Simulation summary

Cl-passivated Si(100)-2×1 with each dimer atom bonded to one Cl, reaction Cl* + SiHCl3 → H* + SiCl4, 1.18 nm² cell, gas at 10 Pa / transition-state theory on r2SCAN+rVV10 (remark: this method missed its lab check on sticking probabilities) / log10 of the net rate per site in s⁻¹, ignoring competing reactions (150 °C): -20.9 / log10 of the net rate per site in s⁻¹, ignoring competing reactions (250 °C): -17.0 / log10 of the net rate per site in s⁻¹, ignoring competing reactions (350 °C): -14.3 / log10 of the net rate per site in s⁻¹, ignoring competing reactions (450 °C): -12.3
Ru(0001) (clean surface), reaction CCTBA → Co2(CO)6* + C6H10* (CCTBA = dicobalt hexacarbonyl tert-butylacetylene), 1.01 nm² cell, gas at 10 Pa / transition-state theory on r2SCAN+rVV10 (remark: this method missed its lab check on sticking probabilities; a higher saddle may lie on the way; crowded by its periodic images; other bonds change too; the adsorbed molecule has a nearly broken bond; the product can fall back, so it assumes a further step that takes 1 s; the saddle covers only part of the step; the saddle may be that of another motion; with estimated vibrations) / log10 of the net rate per site in s⁻¹, ignoring competing reactions (150 °C): 3.0 / log10 of the net rate per site in s⁻¹, ignoring competing reactions (250 °C): 2.5 / log10 of the net rate per site in s⁻¹, ignoring competing reactions (350 °C): 2.2 / log10 of the net rate per site in s⁻¹, ignoring competing reactions (450 °C): 2.0